Formula; System; Functional; Remark; Result
OH-terminated α-cristobalite SiO₂(101), 4.9 single SiOH/nm²; reaction O-H* + B2H6 → O-B2H5* + H2 (first ligand exchange), 1.63 nm² cell; RPBE//r2SCAN+rVV10; not checked against measurements; "reactant adsorption energy (negative if bound) 0.12 eV; reaction energy at the most stable site found, from separated reactants to separated products -0.53 eV"
(111) surface of silicon with one H atop every top-layer Si atom; etch step (*Si)GeBr3 + Br(g) → *Si• + GeBr4(g) (Br• breaking the last Ge-Si back bond, from the Ge side), 1.15 nm² cell; RPBE//r2SCAN+rVV10; "not checked against measurements; without the halogen atom's spin-orbit coupling"; "reactant adsorption energy before reaction (negative means binding) -0.17 eV; ΔE_rxn (separated reactants → separated products) -1.08 eV; reaction energy from the separated reactants to the adsorbed products, before desorption -0.82 eV"